| Compound | Case | Functional | Distance between the nickel solute and its closest copper neighbor [Å] | net Bader charge of the Ni solute [e] | Volume of the Voronoi polyhedron around the Ni solute [Å^3] |
|---|---|---|---|---|---|
| Ni at the Σ9 (114)[1-10] symmetric tilt grain boundary in fcc Cu | most stable site, one solute atom per 1.08 nm² | r2SCAN meta-GGA | 2.44 | -0.08 | 11.2 |